Simulation summary

Within PBE0-D3(BJ)/SMD//B3LYP-D4, aqueous-phase Ge–H bond breaking by F⁻ attack on a GeH(GeH3)F–H cluster representing germanium (3 further explicit waters, etchant at 1 mol/L, associative path) (remark: this method missed its lab check) is found to have a G_rel of the reactant complex (RC) at 25 °C, with the infinitely separated reactants set to zero of 36.9 kJ mol⁻¹, a ΔG of the adduct intermediate with respect to the separate reactants at 25 °C of 24.4 kJ mol⁻¹, a Gibbs energy change from the separated reactants to transition state 2 (Ge–H bond scission accompanied by hydrogen transfer) at 25 °C of 154.8 kJ mol⁻¹ and a ΔG(separated reactants → product complex) at 25 °C of 9.6 kJ mol⁻¹.
The reaction Si-O + HF → Si-F + H-O of one molecule with one Si-O bond in Si42C10O64 model of amorphous silicon oxycarbide containing 9 at.% carbon and no hydrogen (at one 1.61 Å bond picked as typical, with the attacked Si bonded to 4 O, and the leaving O to 2 Si at an angle of 122° to the bond) was studied in PBE0-D3(BJ) on r2SCAN+rVV10 geometries (remark: not checked against measurements; the glass is a bond-switching model), where its energy of the pre-reaction complex relative to the gas-phase molecule and the bare glass equals -0.36 eV.
Within HSE06, a gold dopant on an aluminum site in alpha-Al2O3 (in its lowest form at each charge) (remark: the supercell may bias an open shell's anisotropy; not checked against measurements) is found to have a formation energy shift per percent of tensile biaxial (001) strain, q = -1, at EF = EV of -463 meV/%, a rate of change of the formation energy with uniaxial-stress tensile strain along [100], q = -1, Fermi energy at the valence band edge, lowest value over orientations of -195 meV/% and a maximum strain derivative of the defect formation energy over orientations, uniaxial tension along [100], charge state -1, Fermi level at the VBM of -133 meV/%.
The reaction Ti-O + NH3 → Ti-NH2 + H-O of one molecule with one Ti-O bond in a-TiO2 (at one 1.92 Å bond picked as typical, with the attacked Ti bonded to 6 O, and the leaving O to 3 Ti at angles of 97° and 155° to the bond) was studied in transition-state theory on r2SCAN+rVV10 (remark: not checked against measurements; a learned potential made the glass; other bonds change too; the attacked bond doesn't fully break; no tunnelling or back reaction), where its log10 prefactor (s⁻¹, incl. ZPE term, 25 °C) equals 15.7, its log10 prefactor (s⁻¹, incl. ZPE term, 400 °C) equals 14.4 and its log10 prefactor (s⁻¹, incl. ZPE term, 900 °C) equals 14.0.
Within HSE06 ΔSCF, an O atom (bonded to 2 Si at 1.63 to 1.64 Å with an angle of 121°; 2.8 Å from the defect's centre; 2.1 Å into the amorphous SiO2 from the interface) at an O vacancy (charge 0; 2.5 Å into the amorphous SiO2 from the interface) in a stack of SiO2-covered Si(110) (remark: atoms' shifts narrowly missed their lab check; one small model of the interface) is found to have an O 1s CLS vs. the same atom with the defect absent of -0.38 eV.
Within r2SCAN ΔSCF, a vacancy on the nitrogen sublattice in h-BN (at the measured lattice, charge -1, atom: B with 3 N at 1.43 to 1.45 Å, 2.9 Å from the defect) (remark: such values missed their lab check, which had only other elements) is found to have a B 1s XPS chemical shift relative to the defect-free host of -1.78 eV, an initial-state B 1s binding-energy shift with respect to the pristine crystal of -1.43 eV and a core-hole screening component of the boron 1s XPS chemical shift vs. the defect-free crystal of -0.35 eV.
Dissolved Ni in WC (P-6m2) (rich limits set by the pure elements or spontaneous vacancies, ignoring other compounds) was studied in optB86b-vdW on r2SCAN geometries (remark: the same calculation in r2SCAN missed its lab check), where its equilibrium activation energy Q for diffusion via W vacancies in the W-rich limit, measured from its lowest-energy site equals 9.45 eV, its activation energy for C-vacancy-mediated diffusion at equilibrium under W-rich conditions, referenced to the most stable site equals 5.80 eV, its activation energy for W-vacancy-mediated diffusion at equilibrium under C-rich conditions, referenced to the most stable site equals 8.96 eV and its equilibrium activation energy Q for diffusion via C vacancies in the C-rich limit, measured from its lowest-energy site equals 7.27 eV.
the reaction Rh(hfac)(CO)2(g) + 2 CH3OH(g) → Rh(s) + 3/2 C2H2(g) + 6 CO(g) + 6 HF(g) (hfac: hexafluoroacetylacetonate) was studied in CCSD(T) with measured sublimation enthalpies, where its ΔH_rxn(298 K) equals 3.12 eV.